Computed values

As4S3O (P1) / rVV10 (remark: doubtful: the cell and its end members may not have kept one structure) / mixing enthalpy with respect to C2/m AsS and C2/m AsO 16.19 meV per atom
As4SO3 (No. 1) / rVV10 (remark: doubtful: the cell and its end members may not have kept one structure) / mixing enthalpy with respect to C2/m AsS and C2/m AsO 34.79 meV per atom